Compound; Space group; Method; Remark; E_mix (ref. Li3ScBi2 and Ag3ScBi2, both P-3m1) [meV/atom]
Li2AgScBi2; Cm; r²SCAN; doubtful: it includes the strain energy of another functional's geometry; -14.03